First-principles data

Formula & Symmetry & System & Method & Remark & Result \\
\hline
amorphous InGaO_x (In/Ga = 1/2) & - & In atom (bonded to 5 O at 2.07 to 2.40 Å), defect-free, quenched sample 7 & HSE06 on r2SCAN geometries & such values missed their lab check, which had only other elements; a learned potential made the glass & C_Q (e²qQ/h) of ¹¹⁵In -339 MHz \\
hexagonal wurtzite Zn$_{0.67}$Mg$_{0.33}$O(0001) slab between the N-terminated (111) surfaces of two HfN electrodes shorted together & - & 8 cation planes thick, ordered alloy with zigzag chains of the rarer cation, rock-salt HfN strained to fit the film, abrupt single-domain model & RPBE on r2SCAN+rVV10 geometries & not checked against measurements; an electrode reconstructed; a band edge is near the Fermi level in r2SCAN+rVV10, so carriers may spill into the film & E$_z$ in the film (+z along the out-of-plane polarization) -3.3 MV/cm \\
amorphous In-Ga-Zn oxide (In:Ga:Zn = 2:3:1) & - & In atom (neighbours O at 1.99, 2.09, 2.13, 2.32 and 2.36 Å; nearest metal Zn at 3.10 Å; 4.96 Å from the defect) at an O vacancy with one H 2.3 Å away (charge 0; as H on metal; the missing O was bonded to 2 Ga and 1 Zn; the metals nearest to the vacant site are Ga at 1.6 Å, Zn at 2.6 Å, Ga at 2.9 Å, Zn at 3.4 Å and Ga at 3.4 Å) & LAK on r2SCAN geometries & a learned potential made the glass; this form is never the stable one in HSE06 & s-orbital spin population in the atom's PAW sphere 0.001 electrons; p-orbital spin population in the atom's PAW sphere 0.000 electrons; local d spin magnetization in the PAW sphere 0.000 electrons \\
low-cristobalite SiO$_2$(101) (single-silanol coverage: 4.9 nm⁻²) & - & band of the scissor of SiH2 bonded to N and O (one mode per cell) at the reacting site after the step O-SiMe3* + SiH2(NEt2)2 → O-SiH2(NEt2)* + SiMe3(NEt2) (earlier: SiMe3(NMe2) binds at O-H and loses NMe2 as HNMe2), 1.6 nm² cell & r2SCAN+rVV10 & not checked against measurements; the product may have lower forms & out-of-plane IR intensity per cell 22 km/mol \\
gallium arsenide & - & As–Be complex (AsGa–BeGa), charge -1, atom: As with 1 Be at 2.29 Å and 3 Ga at 2.45 Å, 2.3 Å from the defect & r²SCAN & - & ground-state partial charge on arsenic from Bader analysis -0.90 e; Bader charge difference Δq of As (defective minus pristine crystal) -0.23 e \\
gaseous GeFCl2 & - & name: dichlorofluorogermyl radical & binary-encounter-Bethe (BEB) theory on G0W0 levels//ωB97X-D3(BJ) & not checked against measurements & total electron-impact ionization cross section Q$_{ion}$(100 eV) 10.3 Å²; total electron-impact ionization cross section Q$_{ion}$(200 eV) 8.18 Å²; total electron-impact ionization cross section Q$_{ion}$(500 eV) 4.81 Å²; total electron-impact ionization cross section Q$_{ion}$(1000 eV) 2.92 Å² \\
amorphous GaZnO_x (Ga/Zn = 1/5) & - & O atom (neighbours Ga at 1.81 Å (which has 4 O), Zn at 1.99 Å (4 O), Zn at 2.00 Å (4 O), Zn at 2.20 Å (5 O)), defect-free, quenched sample 1, 1 eV broadening, energy scale calibrated to ZnO's measured peak & r2SCAN with half a core hole & such values missed their lab check; a learned potential made the glass & X-ray absorption onset E$_{onset}$ at the O K edge (0.25 Mb criterion) 532.47 eV; center of mass of the O K-edge XAS spectrum between 528 and 548 eV 539.02 eV; energy of the 1st of 2 peaks in the oxygen K-edge X-ray absorption spectrum 537.3 eV; energy of the 2nd of 2 peaks in the O K-edge XANES 542.9 eV \\
MoCl$_3$F + HF → MoCl$_2$F$_2$ + HCl (gas-phase protonolysis) & - & - & transition-state theory with Eckart tunneling on r2SCAN-D4//ωB97X-D3(BJ) & the same calculation in ωB97M-V missed its lab check on rates & log₁₀ of the rate coefficient in cm³ molecule⁻¹ s⁻¹ at 100 °C in the high-pressure limit -18.0; log₁₀ of the rate coefficient in cm³ molecule⁻¹ s⁻¹ at 200 °C in the high-pressure limit -16.9; log₁₀ of the rate coefficient in cm³ molecule⁻¹ s⁻¹ at 300 °C in the high-pressure limit -16.2; log₁₀ of the rate coefficient in cm³ molecule⁻¹ s⁻¹ at 400 °C in the high-pressure limit -15.6 \\
[VO(H$_2$PO$_4$)(H$_3$PO$_4$)(OH)(H$_2$O)$_2$]+ (solvent: water) & - & distorted octahedral, singlet, ligand bound by 2 phosphoryl O, protonated at phosphoryl O ×5; ligand, in any protonation state: phosphate & ωB97M-V/SMD//B3LYP-D4 with no outer waters & - & partial charge on V from IAO population analysis 1.50 e; net charge on the H$_2$PO$_4$ ligand from IAO population analysis -0.45 e; net charge on the H$_3$PO$_4$ ligand from IAO population analysis 0.14 e; mean IAO charge of the aqua ligands 0.18 e; intrinsic atomic orbital (IAO) charge of the hydroxo ligand -0.23 e; O(oxo) IAO charge -0.32 e \\
a free-standing (001) film of 6 cation layers cut from monoclinic (P21/c) ZrO2 & - & 2×1 cell, bare, doped with 1 Si for Zr per 54 Å² cell, dopants in the outermost cation layer & PBEsol on r2SCAN+rVV10 geometries & the same calculation in r2SCAN+rVV10 missed its lab check; the doped film is only metastable with the dopants in the middle & segregation energy relative to the film center (negative = favorable) -1.958 eV per Si \\
decomposition of adsorbed Ni(cyclo[CCHCHCHCH])(NO) to adsorbed Ni(NO) and adsorbed cyclo[CCHCHCHCH] on the aluminum-terminated (100) surface of NiAl & - & - & RPBE//rev-vdW-DF2 & this method puts whole depositions too far uphill; an adsorbate's ring lies on the surface, and has nearly left its metal & energy change of the surface reaction, each species adsorbed on its own -0.25 eV \\
indium phosphide & - & Nb at the In position (NbIn), net spin 1 μB at charge +1 and 2 μB at charge 0 & DD-r2SCAN & such values missed their lab check & PL FWHM (0 K, electron capture, initial charge +1) 0.14 eV; PL FWHM (0 K, hole capture, initial charge 0) 0.14 eV \\
diffusion of the pair of substitutional Mg and a vacancy on Al sites along the Σ3 (112)[1-10] symmetric tilt grain boundary in L12 Al3Sc & - & - & RPBE & not checked against measurements & segregation energy relative to the same defect in bulk Al$_3$Sc (negative = favourable) -0.42 eV \\
lutetium-doped tetragonal HfO$_2$ (space group P42/nmc) with Lu on 6.25% of its cation sites and compensating vacancies on 1.56% of its O sites & - & clamped to the polar phase's (001) plane at -2% biaxial strain, in its own lowest orientation, one quasi-random Hf30Lu2O63 cell & GGA-PBEsol & the same calculation in r2SCAN+rVV10 missed its lab check & energy above the polar Pca2_1 film 35.5 meV per formula unit \\
amorphous InZnO_x (In/Zn = 5/1) & - & O atom (of a hydroxyl; neighbours In at 2.15 Å (which has 5 O), In at 2.23 Å (5 O), In at 2.44 Å (6 O); H at 0.983 Å; 0.98 Å from the defect) at interstitial H (charge +1; as a hydroxyl; nearest metals In at 2.6 Å, In at 2.8 Å, In at 2.9 Å, In at 2.9 Å and In at 3.1 Å), 1 eV broadening, energy scale calibrated to ZnO's measured peak & r2SCAN with half a core hole & not checked against measurements; a learned potential made the glass & O K-edge absorption cross section at the 1st of 3 peaks 0.72 Mb; σ$_{peak}$ (O K-edge, 2nd of 3 peaks) 1.42 Mb; σ$_{abs}$ at the 3rd of 3 O K-edge peaks 0.53 Mb \\
aqueous F⁻-assisted H$_2$O$_2$ oxidation of the Si-Si bond of SiHF$_2$-SiH$_3$, a cluster model for silicon & - & 3 further explicit waters, etchant at 1 mol/L, its parts already together, multistep oxidation & ωB97M-V/SMD//B3LYP-D4 & this method missed its lab check & in vacuo electronic energy contribution to the free energy of activation at 25 °C 57.6 kJ mol⁻¹; implicit solvation contribution to the free energy barrier at 25 °C 15.8 kJ mol⁻¹; contribution of the zero-point energy change to the free energy of activation at 25 °C -10.7 kJ mol⁻¹; thermal contribution to the activation enthalpy (excluding zero-point energy) at 25 °C -1.9 kJ mol⁻¹; entropic component of the activation free energy (−TΔS, 25 °C) 2.7 kJ mol⁻¹ \\
encounter complex for gas-phase conversion of InH$_2$F and AlH$_3$ into InH$_3$ and AlH$_2$F by ligand exchange & - & singlet & ωB97X-D3(BJ) & - & distance between the In and F atoms whose bond is broken in the reaction 1.95 Å; Mayer bond index of the In-F bond that the reaction cleaves 0.81; distance between the Al and H atoms whose bond is broken in the reaction 1.75 Å; Mayer bond index of the Al-H bond that the reaction cleaves 0.54; In-H internuclear distance for the bond formed in going from reactants to products 1.91 Å; MBO of the In–H bond that forms in the reaction 0.40 \\
a regular Ge-Ge bond with added H and OH near the interface of GeO2 on Ge(001) & - & 1.1 Å into the Ge from interface 1 & r²SCAN & one site in one model; this method missed its lab check & equilibrium Ge-H bond length, charge state 0 1.532 Å; harmonic Ge-H stretch wavenumber, charge state 0 2126 1/cm; anharmonic Ge-H stretch wavenumber, charge state 0 2067 1/cm; harmonic Ge-D stretch wavenumber at charge state 0 1514 1/cm; anharmonic stretch wavenumber of the Ge-D bond, charge 0 1484 1/cm \\
perovskite BaZrO3 with 1 Na for Ba and 1 F for O in 8 formula units & - & lowest arrangement found, stress-free, space group Amm2, pseudocubic axes a ≤ b ≤ c & LDA & the same calculation in PBEsol on the r2SCAN+rVV10 structure missed its lab check; its symmetry isn't settled & high-frequency dielectric constant along a 4.81; ε$_∞$ along b 4.81; ε$_∞$ (E ∥ c) 4.67 \\
the gas-phase abstraction Al(CH3)3 + Br → Al(CH2)(CH3)2 + HBr & - & - & collision-limit rate theory on CCSD(T)//ωB97X-D3(BJ) & this method's rates of abstraction were about tenfold off measurements; no saddle was found, and the real rate may be far lower; the pair may be trapped as a complex & upper-bound log₁₀[k$_∞$(100 °C)/(cm³ molec⁻¹ s⁻¹)] -13.7; upper-bound log₁₀[k$_∞$(200 °C)/(cm³ molec⁻¹ s⁻¹)] -12.3; upper-bound log₁₀[k$_∞$(300 °C)/(cm³ molec⁻¹ s⁻¹)] -11.4; upper-bound log₁₀[k$_∞$(400 °C)/(cm³ molec⁻¹ s⁻¹)] -10.7 \\
MgZnO2 (Pmc21) with Nb on 3.12% of the Zn sites (6.6×10²⁰ cm⁻³) & - & ordered alloy, periodic array of neutral dopants, at the undoped r2SCAN lattice, no spin-orbit coupling & r²SCAN & the same calculation in HSE06 missed its lab check & Fermi energy referenced to the VBM 3.390 eV; increase in the optical absorption threshold energy 0.738 eV; m*$_{opt}$ (electrons) 0.448 mₑ; unscreened plasma frequency 1.43 eV \\
HfZrO4 & Pc & Al on Hf's site next to Ti on Hf's site, polar orthorhombic phase, Hf and Zr in alternate (001) planes, charge -2, spin 1/2, about C1 symmetry, nucleus: O with 1 Ti at 2.07 Å, 1 Zr at 2.10 Å and 1 Hf at 2.13 Å, 2.07 Å from the atom with the most spin & r2SCAN on HSE06 geometries & in a test radical the isotropic part was over 25% off the all-electron value & isotropic hyperfine parameter a for ¹⁷O 1.59 MHz; electron–nuclear dipolar coupling constant T for ¹⁷O (A∥ = A$_{iso}$ + 2T) -1.87 MHz \\
amorphous In-Zn oxide (In:Zn = 1:3) & - & H atom (neighbours Zn at 1.58 Å (which has 3 O); nearest O at 2.69 and 2.85 Å) at an O vacancy holding one H (charge -1; as H on metal; the missing O was bonded to 2 In and 2 Zn; nearest metals Zn at 2.1 Å, In at 2.2 Å, In at 2.3 Å, Zn at 2.8 Å and Zn at 3.0 Å) & HSE06 on r2SCAN geometries & such values missed their lab check, which had only other elements; a learned potential made the glass; it may ionize in a larger cell; metals trap two of the electrons, and in HSE06 such forms are almost never as stable as charge +1 & ²H quadrupolar coupling constant (C_Q) 0.065 MHz; electric field gradient asymmetry parameter 0.06 \\
NbN & P-6m2 & Cl trapped at a vacancy of Nb, Cl next to 6 N and 8 Nb, including the vacancy's formation, Cl taken from Cl2 gas, removed Nb referred to the pure element & r2SCAN+rVV10 on rescaled r2SCAN geometries & not checked against measurements & solution energy without ZPE correction 6.76 eV; energy of solution corrected for zero-point vibrations using r2SCAN frequencies 6.79 eV \\